With r2SCAN, we obtain for wurtzite Ga0.75Sc0.25N alloyed with Al at 50% of the cation sites (fully relaxed, single Al24Sc12Ga12N48 SQS) (remark: not checked against measurements) a static permittivity perpendicular to c (at fixed strain) of 9.54 and a static permittivity along c (at fixed strain) of 12.25.